r2SCAN predicts that a neutral Au vacancy in Ba5RhAu2 (Pbam) (32-atom cell, from the pure elements) has a defect formation energy of 1.69 eV.
PET-OMat-S (machine-learned potential) predicts that Co substituting for In (3-fold site) in In3Se4 (R-3m) (1 in 12) (remark: doubtful: it includes the strain energy of another functional's geometry) has a substitution energy of 1.52 eV.
HSEsol predicts that a neutral Ta vacancy (15-fold site) in Ta4Rh3 (P6/mmm) (28-atom cell) has a density of electronic states g(E) within roughly 0.4 eV on either side of the Fermi level of 0.523 states/eV per atom.
HSE12 predicts that a neutral hafnium-on-titanium antisite defect (Hf(Ti)) (site 2 of 2) in triclinic HfTi₂N₃ (P-1) (24-atom cell) has a density of electronic states g(E) within roughly 0.4 eV on either side of the Fermi level of 0.300 states/eV per atom.
HSE06 gives the (100) surface of AgBS2 (P21) (13.0 Å film) a VBM depth below vacuum of 6.40 eV.
SevenNet-l3i5 (machine-learned potential) gives the neutral chlorine self-interstitial (Clᵢ) in trigonal KGeVCl₆ (P312) (27-atom cell, from the pure elements) a defect formation energy of -0.30 eV.
mBEEF gives hexagonal YCuIn (P-62m) (remark: doubtful: it includes the strain energy of another functional's geometry) a formation energy of -0.56 eV/atom.
HSE06 gives a neutral Nb-on-Au antisite in Nb2Ru2Au (P4/mbm) (30-atom cell) a density of electronic states g(E) within roughly 0.4 eV on either side of the Fermi level of 0.517 states/eV per atom.